Calculated properties

Within HSE06 on r2SCAN geometries, an In atom (bonded to 6 O at 2.12 to 2.31 Å) (the higher in coupling of 2 such) in In2O3 (amorphous) (sample 6, generated by quenching, no defect introduced) (remark: such values missed their lab check, which had only other elements; a learned potential made the glass) is found to have an indium-115 quadrupolar coupling C_Q of 166 MHz.
Within r²SCAN, an In atom (bonded to 5 O; to 6 O without the defect; 2.37 Å from the defect) at an O vacancy (charge +2; the missing O was bonded to 4 In; nearest metals In at 2.4 Å, In at 2.4 Å, In at 2.7 Å, In at 2.9 Å and Zn at 3.6 Å) in amorphous InZnO_x (In/Zn = 2/1) (remark: such values missed their lab check, which had only other elements; a learned potential made the glass) is found to have an indium-115 quadrupolar coupling C_Q of -210 MHz and an asymmetry ηQ of the quadrupole coupling tensor of 0.36.
An In atom (bonded to 5 O at 2.11 to 2.17 Å) in amorphous InZnO_x (In/Zn = 5/1) (sample 7, generated by quenching, no defect introduced) was studied in r²SCAN (remark: such values missed their lab check, which had only other elements; a learned potential made the glass), where its indium-115 quadrupolar coupling C_Q equals 189 MHz and its asymmetry ηQ of the quadrupole coupling tensor equals 0.74.
Within r²SCAN, an In atom (with a share of the trapped electrons; neighbours O at 2.18, 2.23, 2.25, 2.26 and 2.34 Å; nearest metal In at 2.78 Å; 1.97 Å from the defect) at an O vacancy with one H 2.3 Å away (charge -1; as H on metal; the missing O was bonded to 3 In; the metals nearest to the vacant site are In at 1.3 Å, In at 2.0 Å, In at 2.5 Å, In at 3.7 Å and In at 3.8 Å) in amorphous InGaO_x (In/Ga = 3/1) (remark: such values missed their lab check, which had only other elements; a learned potential made the glass; the structure isn't a minimum in HSE06; it may ionize in a larger cell; metals trap two of the electrons, and in HSE06 such forms are almost never as stable as charge +1) is found to have an indium-115 quadrupolar coupling C_Q of -179 MHz and an asymmetry ηQ of the quadrupole coupling tensor of 0.80.
An In atom (bonded to 6 O; 3.04 Å from the defect) at interstitial H (charge +1; as a hydroxyl; nearest metals In at 2.6 Å, In at 2.6 Å, Ga at 2.6 Å, Ga at 2.7 Å and In at 3.0 Å) in a-In–Ga–Zn–O with cation ratio In:Ga:Zn = 3:2:1 was studied in r²SCAN (remark: such values missed their lab check, which had only other elements; a learned potential made the glass), where its indium-115 quadrupolar coupling C_Q equals 89 MHz and its asymmetry ηQ of the quadrupole coupling tensor equals 0.65.
An In atom (bonded to 5 O; 2.95 Å from the defect) at an O vacancy holding two H (charge +2; as one H on metal and a hydroxyl; the missing O was bonded to 3 In and 1 Zn; nearest metals Zn at 1.7 Å, In at 2.0 Å, In at 2.6 Å, In at 3.0 Å and In at 3.6 Å) in amorphous In-Zn oxide (In:Zn = 1:3) was studied in LAK on r2SCAN geometries (remark: such values missed their lab check, which had only other elements; a learned potential made the glass), where its indium-115 quadrupolar coupling C_Q equals -278 MHz.
Within HSE06 on r2SCAN geometries, an In atom (bonded to 5 O and 1 H; to 6 O without the defect; 2.17 Å from the defect) at an O vacancy holding two H (charge +2; as one H on metal and a hydroxyl; the missing O was bonded to 2 In and 1 Ga; nearest metals Ga at 1.9 Å, In at 2.2 Å, In at 2.2 Å, In at 3.4 Å and In at 3.7 Å) in amorphous InGaO_x (In/Ga = 2/1) (remark: such values missed their lab check, which had only other elements; a learned potential made the glass) is found to have an indium-115 quadrupolar coupling C_Q of -347 MHz.
Within LAK on r2SCAN geometries, an In atom (bonded to 5 O; 3.91 Å from the defect) at an O vacancy (charge 0; the missing O was bonded to 3 In and 1 Zn; nearest metals In at 1.9 Å, In at 2.2 Å, Zn at 2.5 Å, In at 2.6 Å and Ga at 3.2 Å) in a-In–Ga–Zn–O with cation ratio In:Ga:Zn = 4:1:1 (remark: such values missed their lab check, which had only other elements; a learned potential made the glass) is found to have an indium-115 quadrupolar coupling C_Q of 169 MHz.
An In atom (bonded to 5 O; to 6 O without the defect; 2.57 Å from the defect) at an O vacancy (charge +2; the missing O was bonded to 1 In and 3 Zn; nearest metals Zn at 2.1 Å, Zn at 2.3 Å, In at 2.6 Å, Zn at 2.9 Å and Zn at 2.9 Å) in amorphous InZnO_x (In/Zn = 1/2) was studied in LAK on r2SCAN geometries (remark: such values missed their lab check, which had only other elements; a learned potential made the glass), where its indium-115 quadrupolar coupling C_Q equals -169 MHz.
An In atom (bonded to 3 O and 1 H; to 4 O without the defect; 1.87 Å from the defect) at an O vacancy with one H 4.3 Å away (charge +1; as H on metal; the missing O was bonded to 2 In and 1 Ga; the metals nearest to the vacant site are Ga at 1.9 Å, In at 2.4 Å, In at 2.9 Å, Zn at 3.3 Å and Zn at 4.0 Å) in amorphous InGaZnO4 of low density (4.75 g/cm³) was studied in r²SCAN (remark: such values missed their lab check, which had only other elements; a learned potential made the glass), where its indium-115 quadrupolar coupling C_Q equals 330 MHz and its asymmetry ηQ of the quadrupole coupling tensor equals 0.53.
Within LAK on r2SCAN geometries, an In atom (bonded to 6 O; 3.78 Å from the defect) at an O vacancy holding one H (charge -1; as H on metal; the missing O was bonded to 1 In, 1 Ga and 2 Zn; nearest metals Ga at 1.5 Å, Zn at 1.9 Å, In at 2.0 Å, Zn at 2.7 Å and Zn at 2.8 Å) in a-In–Ga–Zn–O with cation ratio In:Ga:Zn = 5:1:6 (remark: such values missed their lab check, which had only other elements; a learned potential made the glass; it may ionize in a larger cell; metals trap two of the electrons, and in HSE06 such forms are almost never as stable as charge +1) is found to have an indium-115 quadrupolar coupling C_Q of 180 MHz.
Within HSE06 on r2SCAN geometries, an In atom (bonded to 5 O; 3.31 Å from the defect) at an O vacancy holding two H (charge +2; as one H on metal and a hydroxyl; the missing O was bonded to 2 In and 2 Ga; nearest metals Ga at 2.0 Å, In at 2.3 Å, Ga at 2.3 Å, In at 3.0 Å and In at 3.3 Å) in amorphous InGaO_x (In/Ga = 1/1) (remark: such values missed their lab check, which had only other elements; a learned potential made the glass) is found to have an indium-115 quadrupolar coupling C_Q of -150 MHz.